Computed values

Formula & Space group & Case & Functional & Result & measured \\
\hline
Zr$_3$TiO (100) & No. 221 & - & r²SCAN & surface energy γ 1.6 J/m^2 & - \\
wurtzite BeTe & P63mc & (10-10) surface, atoms: as cut & r²SCAN & ionization energy (IE) calculated with a semilocal XC functional 4.96 eV; electron affinity (semilocal DFT) 2.38 eV & - \\
orthorhombic NiGe & Pnma & interstitial C & GGA-PBEsol & binding energy of a single interstitial C atom -3.28 eV; change in cell volume induced by one extra carbon atom 10.2 Å3; ΔM$_{tot}$ of the cell on adding one C atom 0.00 Bohr magnetons & - \\
PbSnNb$_2$S$_4$ & No. 164 & - & r2SCAN+rVV10 & crystal density 6.22 g cm⁻³; decomposition energy ΔE$_d$ (compound minus competing phases) 45 meV/atom; E$_{coh}$ per atom 5.05 eV per atom; total density of states (TDOS) at E$_F$ 0.50 per eV per atom & - \\
Ta$_3$VC$_4$ & No. 166 & - & r²SCAN & crystal density 12.52 g cm⁻³; decomposition energy ΔE$_d$ (compound minus competing phases) 39 meV/atom; E$_{coh}$ per atom 7.97 eV per atom; total density of states (TDOS) at E$_F$ 0.32 per eV per atom & - \\
GdSb$_8$(BF$_4$)$_7$F$_{36}$ & No. 6 & - & r2SCAN+rVV10 & volume 13 A^3/atom & - \\
Al$_2$O$_3$ & No. 2 & - & r²SCAN & crystal density 3.62 g cm⁻³; decomposition energy ΔE$_d$ (compound minus competing phases) 44 meV/atom; E$_{coh}$ per atom 6.41 eV per atom & Al2O3 (phase not stated): density 3.97 g/cm³ (298 K, fiber), cohesive energy 6.428 eV per atom \\
LiAlSi$_2$As$_4$ & No. 31 & - & r²SCAN & volume 22 A^3/atom & - \\
K$_{23}$Bi$_8$CuCl$_{48}$ & No. 1 & - & HSEsol & volume 31 A^3/atom & - \\
BaGa2Se4 & I422 & - & r2SCAN+rVV10 & incompressibility 33 GPa & - \\
HgCd2F6 & Immm & - & r²SCAN & optical dielectric constant calculated with r2SCAN 2.87 & - \\
KCuHfSe$_3$ (100) & No. 62 & - & r²SCAN & surface energy γ 0.3 J/m^2 & - \\
Hg(NO$_3$)$_2$ & No. 137 & - & HSE & calculated smallest direct band-gap energy E$_g$,dir 3.98 eV; calculated E$_g$^SOC 3.92 eV & - \\
Mn4Co3 & R-3 & - & r²SCAN & incompressibility 170 GPa & - \\
Cs$_2$GaTaSe$_4$S & No. 5 & - & r2SCAN+rVV10 & ΔH$_f$ -1.2 eV per atom & - \\
HgAs$_2$O$_6$ (10$\bar{1}$2) & No. 162 & - & HSE06, as a correction to r2SCAN+rVV10 & HSE06 ionisation potential (IP) 8.47 eV & - \\